Calculated properties

When trigonal CaMg2Sb2O8 [P-3] is calculated with DFT (r2SCAN), the density is 3.651 g/cm³, the mean distance to the nearest neighbour is 1.909 Å, the lattice constant a is 5.593 Å, the lattice constant c is 7.727 Å and the mean distance from the Sb site to its 4 nearest neighbours is 1.875 Å.
We ran DFT (r2SCAN) on L21 NbCo2Al (+1.6% biaxial strain in the (001) plane) and found that its density is 7.420 g/cm³, its mean distance to the nearest neighbour is 2.586 Å, its shortest distance from Nb to its first shell of neighbours is 2.586 Å, its longest distance from Nb to its first shell of neighbours is 2.586 Å and its strain normal to the (001) plane is -1.390 %.
We ran DFT (r2SCAN) on trigonal LiTlGeF6 [P312] and found that its density is 4.776 g/cm³, its mean distance to the nearest neighbour is 1.940 Å, its lattice constant a is 5.126 Å, its lattice constant c is 6.082 Å and its mean distance from the Ge site to its 6 nearest neighbours is 1.807 Å.
We ran DFT (r2SCAN) on tetragonal Zr2Sn intermetallic [I4/mmm] and found that its density is 7.407 g/cm³, its mean distance to the nearest neighbour is 3.073 Å, its lattice constant a is 3.728 Å, its lattice constant c is 9.715 Å and its mean distance from the Zr site to its 14 nearest neighbours is 3.299 Å.
We ran DFT (r2SCAN) on tetragonal YCr2SiP [I4mm] (remark: not the ground state) and found that its density is 5.190 g/cm³, its mean distance to the nearest neighbour is 2.511 Å, its lattice constant a is 3.983 Å, its lattice constant c is 10.16 Å and its mean distance from the Cr site to its 4 nearest neighbours is 2.381 Å.
In experiments on unstrained Na3Sb (Na3As type, P63/mmc), the density is 2.67 g/cm³. We ran DFT (r2SCAN) on cubic sodium antimonide (+0.75% biaxial strain in the (001) plane) and found that its density is 3.064 g/cm³, its mean distance to the nearest neighbour is 3.226 Å, its shortest distance from Sb to its first shell of neighbours is 3.226 Å, its longest distance from Sb to its first shell of neighbours is 3.226 Å and its strain normal to the (001) plane is -1.128 %.
We ran DFT (PBEsol) on rhombohedral KNaLiP (potassium sodium lithium phosphide) [R3m] and found that its density is 1.607 g/cm³, its mean distance to the nearest neighbour is 2.829 Å, its lattice constant a is 4.565 Å, its lattice constant c is 17.18 Å and its mean distance from the P site to its 6 nearest neighbours is 2.736 Å.
We ran DFT (r2SCAN) on L12 Pt3Ag [Pm-3m] (+1.6% uniaxial strain along [001]) and found that its density is 18.36 g/cm³, its mean distance to the nearest neighbour is 2.788 Å, its shortest distance from Ag to its first shell of neighbours is 2.788 Å, its longest distance from Ag to its first shell of neighbours is 2.820 Å and its mean transverse strain is -0.645 %.
We ran DFT (r2SCAN) on cubic Sc2ZnIn intermetallic [Fm-3m] and found that its density is 5.476 g/cm³, its mean distance to the nearest neighbour is 2.985 Å, its lattice constant a is 6.894 Å and its mean distance from the In site to its 8 nearest neighbours is 2.985 Å.
As measured, unstrained BaO (halite, Fm-3m) has a density of 6.09 g/cm³ (calculated from molar volume). When NaCl-type barium oxide (+1% biaxial strain in the (110) plane) is calculated with hybrid DFT (HSE06), the density is 5.954 g/cm³, the mean distance to the nearest neighbour is 2.768 Å, the shortest distance from O to its first shell of neighbours is 2.768 Å, the longest distance from O to its first shell of neighbours is 2.792 Å and the strain normal to the (110) plane is -0.779 %.
We ran DFT (PBEsol) on orthorhombic ordered In0.5Al0.5P [Pmmn] and found that its density is 4.652 g/cm³, its mean distance to the nearest neighbour is 2.539 Å, its lattice constant a is 3.713 Å, its lattice constant b is 5.241 Å, its lattice constant c is 7.473 Å and its mean distance from the P site to its 8 nearest neighbours is 2.852 Å.
When hexagonal Mo2Co3Cu intermetallic [P-6m2] is calculated with DFT (r2SCAN), the density is 9.432 g/cm³, the mean distance to the nearest neighbour is 2.572 Å, the lattice constant a is 2.647 Å, the lattice constant c is 12.54 Å and the mean distance from the Cu site to its 12 nearest neighbours is 2.590 Å.
Experimentally, SiO2 (amorphous, fused quartz fiber) has a density of 2.2 g/cm³. When SiO2 [Ama2] is calculated with hybrid DFT (HSE06), the density is 2.142 g/cm³, the mean distance to the nearest neighbour is 1.609 Å, the lattice constant a is 8.356 Å, the lattice constant b is 8.848 Å, the lattice constant c is 5.039 Å and the mean distance from the Si site to its 4 nearest neighbours is 1.609 Å.
We ran DFT (r2SCAN) on Sc2WN4 [Fddd] and found that its density is 6.047 g/cm³, its mean distance to the nearest neighbour is 1.935 Å, its lattice constant a is 6.265 Å, its lattice constant b is 10.01 Å, its lattice constant c is 11.55 Å and its mean distance from the Sc site to its 6 nearest neighbours is 2.283 Å.
When K2ZnO2 (Ibam) is measured, the density is 3.36 g/cm³ (single crystal, directly measured, not X-ray). When tetragonal K2ZnO2 (potassium zinc oxide) [I4/mmm] is calculated with DFT (r2SCAN), the density is 2.905 g/cm³, the mean distance to the nearest neighbour is 2.119 Å, the lattice constant a is 3.891 Å, the lattice constant c is 13.26 Å and the mean distance from the K site to its 5 nearest neighbours is 2.764 Å.
When TiAsPO6F2 [P3m1] is calculated with HSE06+D3, the density is 3.199 g/cm³, the mean distance to the nearest neighbour is 1.614 Å, the lattice constant a is 5.347 Å, the mean distance from P to its 4 nearest neighbours is 1.516 Å and the mean distance from As to its 4 nearest neighbours is 1.658 Å.
In experiments on unstrained PbTiO3 (tetragonal perovskite, P4mm), the density is 7.97 g/cm³. When tetragonal lead titanate [P4mm] (+2% uniaxial strain along [100]) is calculated with DFT (r2SCAN), the density is 7.669 g/cm³, the mean distance to the nearest neighbour is 1.987 Å and the longest distance from O to its first shell of neighbours is 2.001 Å.
When rhombohedral YPdGa2 intermetallic [R-3m] is calculated with DFT (r2SCAN), the density is 7.190 g/cm³, the mean distance to the nearest neighbour is 2.663 Å, the lattice constant a is 4.222 Å, the lattice constant c is 15.03 Å and the mean distance from the Ga site to its 3 nearest neighbours is 2.547 Å.
When monoclinic ordered Cs0.25Rb0.75Te [Pm] is calculated with DFT (r2SCAN), the density is 4.461 g/cm³, the mean distance to the nearest neighbour is 3.259 Å, the lattice constant a is 6.000 Å, the lattice constant b is 4.936 Å, the lattice constant c is 11.31 Å and the β of the conventional cell is 90.72 °.
We ran hybrid DFT (HSE06) on cubic BaSrSn intermetallic [F-43m] and found that its density is 4.081 g/cm³, its mean distance to the nearest neighbour is 3.568 Å, its lattice constant a is 8.239 Å and its mean distance from the Sn site to its 8 nearest neighbours is 3.568 Å.
We ran DFT (r2SCAN) on tetragonal Nb3Ni2 intermetallic [I4/mmm] and found that its density is 8.717 g/cm³, its mean distance to the nearest neighbour is 2.658 Å, its lattice constant a is 3.204 Å, its lattice constant c is 14.70 Å and its mean distance from the Ni site to its 14 nearest neighbours is 2.816 Å.
We ran DFT (r2SCAN) on tetragonal NiCu intermetallic [I4_1/amd] and found that its density is 9.341 g/cm³, its mean distance to the nearest neighbour is 2.481 Å, its lattice constant a is 3.531 Å, its lattice constant c is 6.971 Å and its mean distance from the Ni site to its 12 nearest neighbours is 2.486 Å.
When Sn3PtS4Se2Te2 [Cm] is calculated with r2SCAN+D3(BJ), the density is 6.035 g/cm³, the mean distance to the nearest neighbour is 2.560 Å, the lattice constant a is 12.15 Å, the lattice constant b is 7.562 Å, the lattice constant c is 8.912 Å and the β of the conventional cell is 132.7 °.
When Sr2AgO2I [R-3m] is calculated with DFT (r2SCAN), the density is 4.902 g/cm³, the mean distance to the nearest neighbour is 2.405 Å, the lattice constant a is 4.081 Å, the lattice constant c is 31.14 Å and the mean distance from the I site to its 6 nearest neighbours is 3.462 Å.
When HfS [P63/mmc] is calculated with DFT (PBEsol), the density is 10.61 g/cm³, the mean distance to the nearest neighbour is 2.586 Å, the lattice constant a is 3.298 Å, the lattice constant c is 6.998 Å and the mean distance from the Hf site to its 6 nearest neighbours is 2.586 Å.
We ran DFT (r2SCAN) on rhombohedral TaSiC2 [R3m] and found that its density is 7.876 g/cm³, its mean distance to the nearest neighbour is 1.961 Å, its lattice constant a is 3.203 Å and its mean distance from the Ta site to its 4 nearest neighbours is 2.079 Å.
We ran DFT (r2SCAN) on cubic ordered Hf0.5Ti0.5Ru [Fm-3m] (+2.4% biaxial strain in the (001) plane) and found that its density is 10.95 g/cm³, its mean distance to the nearest neighbour is 2.764 Å, its shortest distance from Hf to its first shell of neighbours is 2.764 Å, its longest distance from Hf to its first shell of neighbours is 2.764 Å and its strain normal to the (001) plane is -1.155 %.
When cubic tungsten triselenide [Pm-3m] (+0.8% biaxial strain in the (001) plane) is calculated with DFT (r2SCAN), the density is 5.805 g/cm³, the mean distance to the nearest neighbour is 2.463 Å and the longest distance from W to its first shell of neighbours is 2.480 Å.
When rhombohedral BiTlF6 (bismuth thallium fluoride) [R-3] is calculated with DFT (PBEsol), the density is 5.655 g/cm³, the mean distance to the nearest neighbour is 2.184 Å, the lattice constant a is 5.906 Å, the lattice constant c is 15.38 Å and the mean distance from the Tl site to its 6 nearest neighbours is 2.175 Å.
When WSi2C3 [P63mc] is calculated with DFT (r2SCAN), the density is 6.831 g/cm³, the mean distance to the nearest neighbour is 1.910 Å, the lattice constant a is 3.092 Å, the lattice constant c is 16.21 Å and the mean distance from the W site to its 4 nearest neighbours is 2.049 Å.
We ran DFT (r2SCAN) on cubic chromium disulfide [Pa-3] and found that its density is 4.016 g/cm³, its mean distance to the nearest neighbour is 2.386 Å, its lattice constant a is 5.770 Å and its mean distance from the Cr site to its 6 nearest neighbours is 2.386 Å.
When K2PtSe2 [Immm] is calculated with DFT (r2SCAN), the density is 5.284 g/cm³, the mean distance to the nearest neighbour is 2.834 Å, the lattice constant a is 3.765 Å, the lattice constant b is 7.404 Å, the lattice constant c is 9.723 Å and the mean distance from the Se site to its 2 nearest neighbours is 2.493 Å.